Calculated properties

V_O containing one H in amorphous In_1Ga_1Sn_1O_x, 0 charge state, H–Sn bond length 1.73 Å, shortest H···O distance 2.17 Å / r²SCAN (remark: a learned potential made the glass) / QB(H): -0.42 e
NbSi2 in P6_222, H_i migration, highest saddle point on the [001] migration path, H adjacent to 2 Si and 1 Nb / r²SCAN / q_Bader(H): -0.78 e / H Bader volume: 4.8 Å^3